Calculated properties

D in Pd with 1000 ppm vacancies at 180 °C and −1 GPa was studied in LDA (remark: positive pressure is hydrostatic tension), where its migration barrier equals 0.306 eV, its trap binding energy equals 0.207 eV and its log10 of the apparent diffusivity in m²/s equals -10.48.